Calculated properties

Within r2SCAN+rVV10, monoclinic Bi2Sr9Te6 (P21/c) is found to have a net spin moment of 0.00 Bohr magnetons per atom.